Si(NH2)3–NHSi(CH3)3 + H2O (aqueous Si–N cleavage assisted by H3PO4, SiCN cluster model), explicit solvation by 3 further H2O, 1 mol dm⁻³ etchant, by an associative mechanism by B3LYP-D4/C-PCM (remark: this method missed its lab check; the vibrations don't confirm a saddle; probably overstates the barrier, as another protonated group would leave first; ωB97M-V's Si-N barriers are far below those from measured etch rates) → rise in G at 25 °C evaluated between the same two points as the ωB97M-V barrier 94.0 kJ mol⁻¹
H2SO4-assisted Si(NH2)2F-NHSiH3 + H2O reaction (aqueous Si–N cleavage, silicon nitride cluster model), associative reaction path, 1 M etchant as a preformed complex, 3 added explicit waters by B3LYP-D4/C-PCM (remark: this method missed its lab check; probably overstates the barrier, as another protonated group would leave first; ωB97M-V's Si-N barriers are far below those from measured etch rates) → rise in G at 25 °C evaluated between the same two points as the ωB97M-V barrier 62.1 kJ mol⁻¹
the aqueous cleavage of the Si-N bond of Si(NH2)2F-NHSiH3 (a cluster model of silicon nitride) by water, no further explicit waters, etchant at 1 mol/L, associative path by B3LYP-D4/C-PCM (remark: this method missed its lab check; probably overstates the barrier, as another protonated group would leave first; ωB97M-V's Si-N barriers are far below those from measured etch rates) → rise in G at 25 °C evaluated between the same two points as the ωB97M-V barrier 112.2 kJ mol⁻¹
aqueous cleavage of the Sn-O bond of Sn(OH)3-OSn(OH)2CH3 (a cluster model of a tin-oxo resist) by HF2⁻, with 3 extra explicit water molecules and 1 M etchant, route where the new group first attaches to the metal by B3LYP-D4/C-PCM (remark: this method missed its lab check; another path, with a much lower barrier, may be taken instead; the metal has fewer neighbors than in many solids, so may react far more easily than its film; the metal may hold too few waters; ωB97M-V's barriers on metals are below measured ones; forms with a further bridge, which can be much lower, were left out) → rise in G at 25 °C evaluated between the same two points as the ωB97M-V barrier 42.0 kJ mol⁻¹
cleavage of the Si–O bond by H2SO4 in water for the Si(OSiH3)2F-OSiH3 cluster model of SiO2, associative reaction path, 1 M etchant as a preformed complex, 3 added explicit waters by B3LYP-D4/C-PCM (remark: this method missed its lab check) → rise in G at 25 °C evaluated between the same two points as the ωB97M-V barrier 71.0 kJ mol⁻¹
Y–O bond cleavage in YCl2(H2O)-OY(OH)2(H2O) (a cluster model of Y2O3) by F⁻ in aqueous solution, with 3 extra explicit water molecules and 1 M etchant, route where the new group first attaches to the metal by B3LYP-D4/C-PCM (remark: this method missed its lab check; the metal has fewer neighbors than in many solids, so may react far more easily than its film; the metal may hold too few waters; ωB97M-V's barriers on metals are below measured ones; forms with a further bridge, which can be much lower, were left out) → rise in G at 25 °C evaluated between the same two points as the ωB97M-V barrier 46.0 kJ mol⁻¹
the aqueous cleavage of the Si-N bond of Si(OSiH3)2(NH2)-NHSiH3 (a cluster model of silicon oxynitride) by HF with H3O⁺, 3 further explicit waters, etchant at 1 mol/L, its parts already together, associative path by B3LYP-D4/C-PCM (remark: this method missed its lab check; probably overstates the barrier, as another protonated group would leave first; another path, with a much lower barrier, may be taken instead; ωB97M-V's Si-N barriers are far below those from measured etch rates) → rise in G at 25 °C evaluated between the same two points as the ωB97M-V barrier 29.3 kJ mol⁻¹
the aqueous cleavage of the Si-H bond of Si(OSiH3)2(SiH3)-H (a cluster model of silicon's native oxide) by F⁻, 3 further explicit waters, etchant at 1 mol/L, associative path by B3LYP-D4/C-PCM (remark: this method missed its lab check) → rise in G at 25 °C evaluated between the same two points as the ωB97M-V barrier 95.0 kJ mol⁻¹
aqueous reaction in which F⁻ breaks the Ge-Ge bond of the Ge model cluster GeH(OH)2-GeH3, explicit solvation by 3 further H2O, 1 mol dm⁻³ etchant, by an associative mechanism by B3LYP-D4/C-PCM (remark: this method missed its lab check; ωB97M-V's barriers for Ge and SiGe are far above those from measured etch rates) → rise in G at 25 °C evaluated between the same two points as the ωB97M-V barrier 135.4 kJ mol⁻¹
the aqueous oxidation of the Ge-Si bond of Ge(SiH3)3-SiH3 (a cluster model of SiGe) by H2O2, 3 further explicit waters, etchant at 1 mol/L, one-step oxidation by B3LYP-D4/C-PCM (remark: this method missed its lab check; ωB97M-V's barriers for Ge and SiGe are far above those from measured etch rates) → rise in G at 25 °C evaluated between the same two points as the ωB97M-V barrier 129.4 kJ mol⁻¹
aqueous cleavage of the Al-O bond of [Al(OH)3-OSi(OH)3]⁻ (a cluster model of a silicate of Al) by F⁻, with 3 extra explicit water molecules and 1 M etchant, route where the new group first attaches to the metal by B3LYP-D4/C-PCM (remark: this method missed its lab check; continuum solvation is poor at so high a charge; the metal has fewer neighbors than in many solids, so may react far more easily than its film; the metal may hold too few waters; ωB97M-V's barriers on metals are below measured ones; forms with a further bridge, which can be much lower, were left out) → rise in G at 25 °C evaluated between the same two points as the ωB97M-V barrier 49.5 kJ mol⁻¹
aqueous cleavage of the Si-Si bond of SiH(OH)-SiH2 in the ring SiH(OH)(SiH2)4 (a cluster model of amorphous silicon) by F⁻, explicit solvation by 3 further H2O, 1 mol dm⁻³ etchant, by an associative mechanism by B3LYP-D4/C-PCM (remark: this method missed its lab check) → rise in G at 25 °C evaluated between the same two points as the ωB97M-V barrier 63.5 kJ mol⁻¹
Ge–H bond oxidation by peracetic acid (PAA) in water for the Ge(SiH3)F2-H cluster model of SiGe, stepwise oxidative pathway, 1 M etchant, 3 added explicit waters by B3LYP-D4/C-PCM (remark: this method missed its lab check; ωB97M-V's barriers for Ge and SiGe are far above those from measured etch rates) → rise in G at 25 °C evaluated between the same two points as the ωB97M-V barrier 107.2 kJ mol⁻¹
aqueous cleavage of the Si-Si bond of Si(AsH2)(SiH3)(OH)-SiH3 (a cluster model of silicon with arsenic) by F⁻, explicit solvation by 3 further H2O, 1 mol dm⁻³ etchant, by an associative mechanism by B3LYP-D4/C-PCM (remark: this method missed its lab check) → rise in G at 25 °C evaluated between the same two points as the ωB97M-V barrier 90.1 kJ mol⁻¹
Si(NH2)2F-NHSiH3 + HF reaction in water (Si–N bond breaking, silicon nitride cluster model), 1 further explicit water, etchant at 1 mol/L, associative path by B3LYP-D4/C-PCM (remark: this method missed its lab check; probably overstates the barrier, as another protonated group would leave first; ωB97M-V's Si-N barriers are far below those from measured etch rates) → rise in G at 25 °C evaluated between the same two points as the ωB97M-V barrier 73.1 kJ mol⁻¹
H2SO4-assisted Si(NHSiH3)2F-NHSiH3 + H2O reaction (aqueous Si–N cleavage, silicon nitride cluster model), associative reaction path, 1 M etchant as a preformed complex, 3 added explicit waters by B3LYP-D4/C-PCM (remark: this method missed its lab check; ωB97M-V's Si-N barriers are far below those from measured etch rates) → rise in G at 25 °C evaluated between the same two points as the ωB97M-V barrier 55.5 kJ mol⁻¹
the aqueous cleavage of the Si-C bond of Si(CH2SiH3)F2-CH2SiH3 (a cluster model of SiC or SiCO) by HF, 3 further explicit waters, etchant at 1 mol/L, associative path by B3LYP-D4/C-PCM (remark: this method missed its lab check) → rise in G at 25 °C evaluated between the same two points as the ωB97M-V barrier 174.5 kJ mol⁻¹
hydrolytic cleavage of the silicon–nitrogen bond of the SiCN model compound Si(CH2SiH3)(OH)2-NHSiH3 by H3O⁺ in aqueous acid, explicit solvation by 3 further H2O, 1 mol dm⁻³ etchant, by an associative mechanism by B3LYP-D4/C-PCM (remark: this method missed its lab check; ωB97M-V's Si-N barriers are far below those from measured etch rates) → rise in G at 25 °C evaluated between the same two points as the ωB97M-V barrier 55.7 kJ mol⁻¹
aqueous cleavage of the Si-N bond of SiF-NH at a corner of the cage Si4(NH)6, whose other corners bear H (a cluster model of silicon nitride) by water, in neat water with 3 additional explicit waters, associative route by B3LYP-D4/C-PCM (remark: this method missed its lab check; ωB97M-V's Si-N barriers are far below those from measured etch rates) → rise in G at 25 °C evaluated between the same two points as the ωB97M-V barrier 72.4 kJ mol⁻¹
HF-induced splitting of SiF3-OSi(OH)F2 (SiO2 model cluster) at its Si–O bond with H3O⁺ as co-reactant under aqueous conditions, associative reaction path, 1 M etchant as a preformed complex, 3 added explicit waters by B3LYP-D4/C-PCM (remark: this method missed its lab check) → rise in G at 25 °C evaluated between the same two points as the ωB97M-V barrier 28.4 kJ mol⁻¹
reaction Si(OH)2F-OSiH3 + HF + CH3COOH (aq, Si-O cleavage, SiO2 cluster model), associative reaction path, 1 M etchant as a preformed complex, 3 added explicit waters by B3LYP-D4/C-PCM (remark: this method missed its lab check) → rise in G at 25 °C evaluated between the same two points as the ωB97M-V barrier 38.2 kJ mol⁻¹
the aqueous cleavage of the Si-Si bond of Si(AsH2)(SiH3)(OH)-SiH3 (a cluster model of silicon with arsenic) by HF, 3 further explicit waters, etchant at 1 mol/L, associative path by B3LYP-D4/C-PCM (remark: this method missed its lab check) → rise in G at 25 °C evaluated between the same two points as the ωB97M-V barrier 111.0 kJ mol⁻¹
aqueous cleavage of the Ta-N bond of TaO(OH)2-NHTaO(OH)2 (a cluster model of the oxidised surface of a nitride of Ta) by HO2⁻ (keeping its O-O bond), with 3 extra explicit water molecules and 1 M etchant, route where the new group first attaches to the metal by B3LYP-D4/C-PCM (remark: this method missed its lab check; a lower path may exist; the metal has fewer neighbors than in many solids, so may react far more easily than its film; the metal may hold too few waters; ωB97M-V's barriers on metals are below measured ones; forms with a further bridge, which can be much lower, were left out) → rise in G at 25 °C evaluated between the same two points as the ωB97M-V barrier 52.4 kJ mol⁻¹
cleavage of the Zr–O bond of Zr(OH)3–OSi(OH)3, a molecular model of zirconium silicate, by HF together with H3O⁺ in water, microsolvated by 3 additional H2O, c(preassociated etchant) = 1 mol/L, entering ligand first adds to the metal center by B3LYP-D4/C-PCM (remark: this method missed its lab check; the metal has fewer neighbors than in many solids, so may react far more easily than its film; the metal may hold too few waters; ωB97M-V's barriers on metals are below measured ones; forms with a further bridge, which can be much lower, were left out) → rise in G at 25 °C evaluated between the same two points as the ωB97M-V barrier 67.4 kJ mol⁻¹